Calculated properties

crystal & symmetry & theory & computed largest energy gap near the Fermi level [eV] & computed HOMO-LUMO energy gap ΔE$_{HL}$ [eV] \\
\hline
Mg3SSe2 & P3m1 & HSE06+D3(BJ) & 3.583 & 3.583 \\